Computed values

crystal	space group	theory	remark	p-type Fermi surface complexity factor calculated with the HSE06 hybrid functional	hole mass m$_h$ along the lowest-mass direction with the HSE06 hybrid functional [m_e]	HSE06 hole effective mass along the heaviest direction [m_e]	HSE06 minimum direct VB1–VB2 splitting near the VBM [eV]	assured hole complexity factor calculated with the HSE06 hybrid functional	assured hole density-of-states effective mass (HSE06) [m_e]
ZnInAsSe	R3m	HSE06	-	1.4	0.20	2.11	0.20	1.4	0.35
Zn2Ge2AsP3	C2	HSE06	-	1.0	0.35	0.46	0.06	1.0	0.41
SmZn$_3$P$_3$	P6$_3$/mmc, #194	HSE06	without spin-orbit coupling	2.1	0.36	0.67	0.00	2.1	0.69
chalcopyrite cadmium silicon arsenide	-	HSE06	-	1.0	0.18	0.43	0.21	1.0	0.29
silver thioarsenate	Pmn2$_1$, #31	HSE06	-	2.8	0.82	4.02	0.00	2.8	3.14
BaCu$_2$O$_2$	I4$_1$/amd, #141	HSE06	-	1.4	0.65	4.69	0.20	1.4	1.96
CdInPS	R3m, #160	HSE06	-	1.2	0.37	2.24	0.08	1.2	0.57
SrB$_2$S$_4$	P2$_1$/c, #14	HSE06	-	2.6	0.59	12.18	0.00	2.3	2.56
chalcopyrite cadmium germanium phosphide	-	HSE06	-	1.0	0.22	0.45	0.14	1.0	0.34
AgCu3In4Se8	P1	HSE06	-	1.5	0.65	0.75	0.01	1.5	0.93
InSiS3	P-31m	HSE06	-	5.3	0.63	2.32	0.30	5.3	3.71
SrZn2N2	P-3m1	HSE06	-	2.3	0.62	1.33	0.00	2.3	1.30